When +2% strained Rh(111) is calculated with our DFT code (PBE), the d-band centroid is -1.90 eV, the energy of the most favorable exchange with the second layer is 0.00 eV, the residual of OH from the linear scaling relationship (LSR) is -0.04 eV and the oxygen reduction reaction (ORR) overpotential is 1.38 V. We ran VASP (RPBE) on the Pt/Rh/Ir(111) surface strained by +1.8% and held at 110 °C and found that its d-band centroid is -2.20 eV, its energy of the most favorable exchange with the second layer is 0.41 eV, its M–CO stretching frequency of atop CO is 472 cm⁻¹, its adsorbate desorption temperature is 311 K and its θ_CO is 0.26 ML. When Ir3Rh/Ir(111) at +2% strain is calculated with our DFT code (PBE), the d-band centroid is -2.24 eV, the energy of the most favorable exchange with the second layer is -0.03 eV, the residual of OH from the linear scaling relationship (LSR) is -0.03 eV, the oxygen reduction reaction (ORR) overpotential is 1.29 V and the HER overpotential is 0.41 V. We ran our DFT code (PBE) on the Rh(111)-supported Rh₃Ni overlayer (strain −1%) and found that its d-band centroid is -1.91 eV, its energy of the most favorable exchange with the second layer is -0.14 eV, its residual of OH from the linear scaling relationship (LSR) is -0.03 eV and its oxygen reduction reaction (ORR) overpotential is 1.41 V. When the Pt overlayer on Rh/Ru(0001) (−0.3% applied strain) is calculated with VASP (RPBE), the d-band centroid is -2.25 eV, the energy of the most favorable exchange with the second layer is 0.40 eV, the residual of OH from the linear scaling relationship (LSR) is 0.27 eV, the oxygen reduction reaction (ORR) overpotential is 0.402 V and the HER overpotential is 0.02 V. We ran RPBE on Rh/Co/Ru(0001) at −0.2% strain, 190 °C and found that its d-band centroid is -1.73 eV, its energy of the most favorable exchange with the second layer is 0.16 eV and its ΔE_ads(CO) is -1.46 eV. We ran RPBE on the Ru/Re(0001) overlayer system at 100 °C with −2% applied strain and found that its d-band centroid is -1.64 eV, its energy of the most favorable exchange with the second layer is 0.46 eV and its ΔE_ads(CO) is -1.37 eV. When the Au₃Pd/Re/Os(0001) surface (T = 0 °C) is calculated with RPBE, the d-band centroid is -3.82 eV, the energy of the most favorable exchange with the second layer is 1.13 eV and the ΔE_ads(CO) is -0.612 eV. When the Pt/Os(0001) overlayer system at 150 °C with −1% applied strain is calculated with RPBE, the d-band centroid is -2.61 eV, the energy of the most favorable exchange with the second layer is 1.18 eV and the ΔE_ads(CO) is -0.805 eV. We ran our DFT code (PBE) on the Rh/Ru(0001) overlayer system at 120 °C with +1.5% applied strain and found that its d-band centroid is -2.02 eV, its energy of the most favorable exchange with the second layer is 0.40 eV, its ΔE_ads(CO) is -1.66 eV, its atop CO C-O stretch is 2021 cm⁻¹ and its θ_CO is 0.75 ML. We ran RPBE on the bimetallic Pt-on-Pd(111) system at an imposed strain ε = +1% and found that its d-band centroid is -1.98 eV and its energy of the most favorable exchange with the second layer is -0.05 eV. We ran VASP (RPBE) on the −1% strained Pd₃Pt/Ag/Pd(111) surface at 50 °C and found that its d-band centroid is -1.49 eV, its energy of the most favorable exchange with the second layer is 0.23 eV, its ΔE_ads(CO) is -1.46 eV and its θ_CO is 0.49 ML.